1. the aqueous cleavage of the Si-O bond of Si(OH)3-OSiF3 (a cluster model of SiO2) by OH⁻, 3 further explicit waters, etchant at 1 mol/L, associative path: r²SCAN-D4/SMD//B3LYP-D4 (remark: this method missed its lab check) Gibbs energy of the reactant complex relative to the separated reactants (25 °C) -31.1 kJ/mol, Gibbs energy of the first transition state relative to the separated reactants (Si-O forms and 2 H transfers, 25 °C) 19.8 kJ/mol, Gibbs energy of the intermediate relative to the separated reactants (adduct, 25 °C) -19.4 kJ/mol, Gibbs energy of the second transition state relative to the separated reactants (Si-O breaks, 25 °C) -8.1 kJ/mol, Gibbs energy of the product complex relative to the separated reactants (25 °C) -49.2 kJ/mol
2. Si–C bond scission in Si(CH3)3-CH3, a molecular model of low-k organosilicate glass, via acidic hydrolysis with H3O⁺ in water, 3 extra explicit H2O, [etchant] = 1 M, dissociative mechanism: PBE0-D3(BJ)/SMD//B3LYP-D4 (remark: this method missed its lab check; probably too high, as the hydronium must stay beside the bond) Gibbs energy of the reactant complex relative to the separated reactants (25 °C) 29.8 kJ/mol, Gibbs energy of the first transition state relative to the separated reactants (Si-C breaks and H transfer, 25 °C) 149.9 kJ/mol, Gibbs energy of the intermediate relative to the separated reactants (with the bond broken and nothing in its place, 25 °C) 133.0 kJ/mol, Gibbs energy of the second transition state relative to the separated reactants (Si-O forms and H transfer, 25 °C) 142.4 kJ/mol, Gibbs energy of the product complex relative to the separated reactants (25 °C) -52.1 kJ/mol
3. aqueous cleavage of the Si-O bond of Si(OH)3-OGe(OH)3 (a cluster model of SiGe's oxide) by water (helped by H3PO4), 3 additional explicit water molecules, 1 M etchant, associative mechanism: PBE0-D3(BJ)/SMD//B3LYP-D4 (remark: this method missed its lab check) Gibbs energy of the reactant complex relative to the separated reactants (25 °C) 4.4 kJ/mol, Gibbs energy of the first intermediate relative to the separated reactants (adduct, 25 °C) 57.8 kJ/mol, Gibbs energy of the second transition state relative to the separated reactants (2 H transfers, 25 °C) 66.0 kJ/mol, Gibbs energy of the second intermediate relative to the separated reactants (adduct, 25 °C) 64.2 kJ/mol, Gibbs energy of the third transition state relative to the separated reactants (H transfer, 25 °C) 62.1 kJ/mol, Gibbs energy of the third intermediate relative to the separated reactants (adduct, 25 °C) 62.1 kJ/mol
4. the aqueous cleavage of the Si-O bond of SiF2-O in the ring SiF2O(SiH2O)4 (a cluster model of SiO2) by HF2⁻, 3 further explicit waters, etchant at 1 mol/L, associative path: ωB97M-V/C-PCM//B3LYP-D4 (remark: this method missed its lab check) Gibbs energy of the reactant complex relative to the separated reactants (25 °C) 27.0 kJ/mol, Gibbs energy of the first transition state relative to the separated reactants (Si-F forms, 25 °C) 30.2 kJ/mol, Gibbs energy of the first intermediate relative to the separated reactants (adduct, 25 °C) -1.7 kJ/mol, Gibbs energy of the second transition state relative to the separated reactants (Si-F forms and H transfer, 25 °C) 25.4 kJ/mol, Gibbs energy of the second intermediate relative to the separated reactants (adduct, 25 °C) 3.8 kJ/mol, Gibbs energy of the third intermediate relative to the separated reactants (adduct, 25 °C) -11.8 kJ/mol